First-principles data

bixbyite In2O3 in Ia-3, C on O's site next to interstitial H, net spin 1 μB at charge +2 and 0 μB at charge +1
functional: DFT-HSE06
remark: it has rearranged away from the named sites; one charge is never the lowest (negative U); a lower electronic state was found; the host also self-traps holes; such barriers missed their lab check, and real ones can be far lower
classical hole trapping barrier from configuration-coordinate potential energy curves, defect charge +1 before capture: 0.40 eV
E$_{b}$ (Marcus), hole capture, q = +1: 0.33 eV